Simulation summary

According to r²SCAN, Y$_4$AsS$_2$ (C2/m, #12) has a mean interband ε2 from 800 to 2500 nm of 21.
According to r²SCAN, SnNb3S6 (P63/mcm) has a mean interband ε2 from 800 to 2500 nm of 2.4.
According to r²SCAN, Ba$_2$Pt$_6$GaP (R$\bar{3}$m, #166) has a mean interband ε2 from 800 to 2500 nm of 31.
According to r2SCAN+rVV10, Zr$_2$Te$_2$Se (P$\bar{3}$m1, #164) has a mean interband ε2 from 800 to 2500 nm of 9.5.
According to r²SCAN, Ca2Ag3GaSn4 (P-4m2) has a mean interband ε2 from 800 to 2500 nm of 22.
At the r²SCAN level, BaRuIrGe2 (I-4m2) shows a mean interband ε2 from 800 to 2500 nm of 14.
At the r²SCAN level, Zr2IrPd (Amm2) shows a mean interband ε2 from 800 to 2500 nm of 38.
According to r²SCAN, Ti$_3$N$_2$ (P$\bar{3}$m1, #164) has a mean interband ε2 from 800 to 2500 nm of 39.
According to r²SCAN, BaCa2Pt2 (I4/mmm) has a mean interband ε2 from 800 to 2500 nm of 26.
According to r²SCAN, La3Pd7Au2 (R-3m) has a mean interband ε2 from 800 to 2500 nm of 40.
At the r2SCAN+rVV10 level, CaSnAs (P4/nmm, #129) shows a mean interband ε2 from 800 to 2500 nm of 6.4.
According to r2SCAN+rVV10, Ba$_3$Au$_4$Bi$_2$ (C2/m, #12) has a mean interband ε2 from 800 to 2500 nm of 12.
According to r2SCAN+rVV10, BaScSb (P4/nmm) has a mean interband ε2 from 800 to 2500 nm of 12.
At the r²SCAN level, Sr$_2$Cu$_4$AuAs$_3$ (P$\bar{4}$m2, #115) shows a mean interband ε2 from 800 to 2500 nm of 17.
According to r²SCAN, Ca2Pt7 (R-3m) has a mean interband ε2 from 800 to 2500 nm of 53.
According to r²SCAN, RuPd8 (I4/mmm) has a mean interband ε2 from 800 to 2500 nm of 57.
At the r²SCAN level, Ta5W6Mo (Immm) shows a mean interband ε2 from 800 to 2500 nm of 28.
At the r²SCAN level, V3NiIr2 (Cmmm) shows a mean interband ε2 from 800 to 2500 nm of 48.
At the r²SCAN level, NiAsSe (Pca2$_1$, #29) shows a mean interband ε2 from 800 to 2500 nm of 20.
According to r2SCAN+U, YbU(BO$_3$)$_2$ (R$\bar{3}$, #148) has a mean interband ε2 from 800 to 2500 nm of 0.12.
According to r²SCAN, Y$_2$HfPt$_2$ (P4/mbm, #127) has a mean interband ε2 from 800 to 2500 nm of 33.
At the r²SCAN level, IrPdSb (P2$_1$/m, #11) shows a mean interband ε2 from 800 to 2500 nm of 26.
According to r²SCAN, Co5Ni (P-62m) has a mean interband ε2 from 800 to 2500 nm of 32.
At the r²SCAN level, Zr3Ir2Zn (Pmma) shows a mean interband ε2 from 800 to 2500 nm of 34.
At the r²SCAN level, Zr$_2$NiC (Cmcm, #63) shows a mean interband ε2 from 800 to 2500 nm of 22.
According to r²SCAN, Sr$_2$NiAgN (P4/mmm, #123) has a mean interband ε2 from 800 to 2500 nm of 13.
At the r²SCAN level, NdZnTl (P6$_3$/mmc, #194) shows a mean interband ε2 from 800 to 2500 nm of 35.
At the r²SCAN level, TaNbC (C2/m, #12) shows a mean interband ε2 from 800 to 2500 nm of 37.
According to r²SCAN, TmNiGe (Pnma) has a mean interband ε2 from 800 to 2500 nm of 18.
At the r²SCAN level, La$_2$Cu$_4$GaSi$_3$ (P$\bar{4}$m2, #115) shows a mean interband ε2 from 800 to 2500 nm of 23.
According to r²SCAN, La$_2$Pd$_2$Pt (Immm, #71) has a mean interband ε2 from 800 to 2500 nm of 23.
At the r²SCAN level, Ti6RuRh5 (Immm) shows a mean interband ε2 from 800 to 2500 nm of 39.